Calculated properties

* YPd₆O₈ in Fm-3m: r2SCAN ε_2^inter(0.5 eV) 3.0, ε_2^inter(0.75 eV) 1.9, ε_2^inter(1 eV) 1.5, ε_2^inter(1.25 eV) 0.84, ε_2^inter(1.5 eV) 0.63, ε_2^inter(2 eV) 5.7
* κ-Zr₉Mo₄Co: r2SCAN ε_2^inter(3 eV) 20, ε_2^inter(5 eV) 10
* Zr₃Ru in P4/mmm: r2SCAN ε_2^inter(3 eV) 17, ε_2^inter(5 eV) 10
* Sc₂CuSb₄ in P-4m2: r2SCAN ε_2^inter(0.5 eV) 27, ε_2^inter(0.75 eV) 20, ε_2^inter(1 eV) 25, ε_2^inter(1.25 eV) 25, ε_2^inter(1.5 eV) 19, ε_2^inter(2 eV) 19
* Hf3Zr5N8 in R-3m: r2SCAN ε_2^inter(3 eV) 0.83, ε_2^inter(5 eV) 3.0
* Ca₂Rh₂Sb in C2/c: r2SCAN ε_2^inter(0.5 eV) 44, ε_2^inter(0.75 eV) 33, ε_2^inter(1 eV) 29, ε_2^inter(1.25 eV) 25, ε_2^inter(1.5 eV) 24, ε_2^inter(2 eV) 15
* Ta₂NbRu in P4/mmm: r2SCAN ε_2^inter(3 eV) 19, ε_2^inter(5 eV) 17
* Ca2Zn4InGe3 in P-4m2: r2SCAN ε_2^inter(3 eV) 23, ε_2^inter(5 eV) 6.1
* IrCuZn2 in P4/mmm: r2SCAN ε_2^inter(3 eV) 14, ε_2^inter(5 eV) 9.3
* Ti₃TaMo₈ in Immm: r2SCAN ε_2^inter(0.5 eV) 54, ε_2^inter(0.75 eV) 45, ε_2^inter(1 eV) 34, ε_2^inter(1.25 eV) 38, ε_2^inter(1.5 eV) 37, ε_2^inter(2 eV) 29
* CuSeS in P2/m: r2SCAN ε_2^inter(3 eV) 7.8, ε_2^inter(5 eV) 6.1
* YNi₂Ga₅ in Immm: r2SCAN ε_2^inter(3 eV) 17, ε_2^inter(5 eV) 10
* Y4CNS2 in P2/m: r2SCAN ε_2^inter(3 eV) 3.8, ε_2^inter(5 eV) 5.6
* ScRuIrSn in F-43m: r2SCAN ε_2^inter(0.5 eV) 23, ε_2^inter(0.75 eV) 17, ε_2^inter(1 eV) 18, ε_2^inter(1.25 eV) 23, ε_2^inter(1.5 eV) 27, ε_2^inter(2 eV) 25
* Ca₂YCu₂Al₇ in R-3m: r2SCAN ε_2^inter(3 eV) 15, ε_2^inter(5 eV) 5.7
* CaLaNi₈B₂ in P6/mmm: r2SCAN ε_2^inter(0.5 eV) 67, ε_2^inter(0.75 eV) 52, ε_2^inter(1 eV) 54, ε_2^inter(1.25 eV) 38, ε_2^inter(1.5 eV) 25, ε_2^inter(2 eV) 25
* FeCuAl₂ in P4/mmm: r2SCAN ε_2^inter(3 eV) 14, ε_2^inter(5 eV) 12
* Ta₆NbRu in I4/mmm: r2SCAN ε_2^inter(3 eV) 19, ε_2^inter(5 eV) 15
* V₆FeRh in Cmmm: r2SCAN ε_2^inter(3 eV) 25, ε_2^inter(5 eV) 9.7
* ZrIn₂Al in I-4m2: r2SCAN ε_2^inter(3 eV) 26, ε_2^inter(5 eV) 9.8
* ZrFe4Au in F-43m: r2SCAN ε_2^inter(0.5 eV) 57, ε_2^inter(0.75 eV) 75, ε_2^inter(1 eV) 50, ε_2^inter(1.25 eV) 39, ε_2^inter(1.5 eV) 35, ε_2^inter(2 eV) 24
* BaPt₃Ga₄ in P4/mmm: r2SCAN ε_2^inter(0.5 eV) 72, ε_2^inter(0.75 eV) 48, ε_2^inter(1 eV) 29, ε_2^inter(1.25 eV) 28, ε_2^inter(1.5 eV) 21, ε_2^inter(2 eV) 14
* Zr₂GaC in R3m: r2SCAN ε_2^inter(0.5 eV) 31, ε_2^inter(0.75 eV) 35, ε_2^inter(1 eV) 21, ε_2^inter(1.25 eV) 19, ε_2^inter(1.5 eV) 19, ε_2^inter(2 eV) 13
* Y4ZrRh5 in P4/mmm: r2SCAN ε_2^inter(0.5 eV) 82, ε_2^inter(0.75 eV) 39, ε_2^inter(1 eV) 31, ε_2^inter(1.25 eV) 20, ε_2^inter(1.5 eV) 15, ε_2^inter(2 eV) 9.7
* AgCd₂GaO₄ in I-42m: r2SCAN ε_2^inter(0.5 eV) 1.4, ε_2^inter(0.75 eV) 1.9, ε_2^inter(1 eV) 2.0, ε_2^inter(1.25 eV) 1.9, ε_2^inter(1.5 eV) 1.7, ε_2^inter(2 eV) 1.7
* PuBrCl in P3m1: r2SCAN+rVV10 ε_2^inter(3 eV) 0.90, ε_2^inter(5 eV) 2.2
* Ca₂AgAu in Pmc2₁: r2SCAN ε_2^inter(0.5 eV) 56, ε_2^inter(0.75 eV) 47, ε_2^inter(1 eV) 37, ε_2^inter(1.25 eV) 22, ε_2^inter(1.5 eV) 13, ε_2^inter(2 eV) 8.5
* Ti₄Ni₃Pd in R-3m: r2SCAN ε_2^inter(0.5 eV) 111, ε_2^inter(0.75 eV) 54, ε_2^inter(1 eV) 31, ε_2^inter(1.25 eV) 23, ε_2^inter(1.5 eV) 16, ε_2^inter(2 eV) 11
* MgIr₄Al₃ in P4/mmm: r2SCAN ε_2^inter(0.5 eV) 24, ε_2^inter(0.75 eV) 14, ε_2^inter(1 eV) 9.0, ε_2^inter(1.25 eV) 8.4, ε_2^inter(1.5 eV) 13, ε_2^inter(2 eV) 14
* Ti₂RhAl in F-43m: r2SCAN ε_2^inter(0.5 eV) 27, ε_2^inter(0.75 eV) 2.6, ε_2^inter(1 eV) 4.7, ε_2^inter(1.25 eV) 17, ε_2^inter(1.5 eV) 27, ε_2^inter(2 eV) 42
* Sc6Ni5Ir in Cmmm: r2SCAN ε_2^inter(0.5 eV) 49, ε_2^inter(0.75 eV) 26, ε_2^inter(1 eV) 15, ε_2^inter(1.25 eV) 9.4, ε_2^inter(1.5 eV) 8.0, ε_2^inter(2 eV) 6.6
* Ca₃Pd₄In₇ in C2/m: r2SCAN ε_2^inter(3 eV) 6.6, ε_2^inter(5 eV) 4.9